Computed values

formula & symmetry & theory & energy of mixing ΔE$_{mix}$ (reference states: Cd$_{5}$BeS$_{3}$Te$_{3}$ and Mg$_{5}$BeS$_{3}$Te$_{3}$, both in space group Cm) [meV per atom] \\
\hline
Mg$_{3}$Cd$_{2}$BeS$_{3}$Te$_{3}$ & Cm & WC & 29.34 \\